{"formula": "Zr2InS4", "sg": "P2/m", "xc": "MACE-MPA-0 (machine-learned potential)", "ΔE_f [eV/atom]": -1.32}
{"formula": "ordered CdS0.75Te0.25", "sg": "Cm, No. 8", "case": "-1% uniaxial strain parallel to [100]", "xc": "r2SCAN", "mean atomic volume [Å³/atom]": 27.6}